At the rev-vdW-DF2//r²SCAN+rVV10 level, the reaction [C6H15O3Si]* + HfCp2Me2 → Me* + [C6H15O3Si]Hf(C5H5)2Me* (HfCp2Me2 = bis(cyclopentadienyl)dimethylhafnium) at a full inhibitor layer of trimethoxy(propyl)silane (bound by Si(nPr)(OMe)3 → SiC6H15O3* + ½ H2; 1.9 per nm²) on pristine Ru(0001) (lateral cell area: 1.57 nm²) (remark: not checked against measurements) shows a reaction energy (from the separated reactants to the adsorbed products) of -0.13 eV.
According to HSE06-D3(BJ)//r²SCAN+rVV10, the reaction O-[C3H9Si]* + Cu(dmap)2 → O-Cu(dmap)* + [C3H9Si]dmap (Cu(dmap)2 = bis(1-dimethylamino-2-propoxo)copper) at a full inhibitor layer of (dimethylamino)trimethylsilane (bound by SiMe3(NMe2) + H* → SiC3H9* + C2H7N; 2.8 per nm²), less one molecule per cell, on amorphous SiO2 with 4.1 OH/nm² (lateral cell area: 1.45 nm²) (remark: not checked against measurements; one patch of a glass that a learned potential made; the slab has a lower form) has a reaction energy (from the separated reactants to the adsorbed products) of 0.18 eV and a reaction energy (from the separated reactants to the separated products) of 0.77 eV.